DFT results

At the r²SCAN level, Sc5Pd (space group #12) shows a mean distance between the palladium site and the 8 closest atoms of 2.836 angstrom.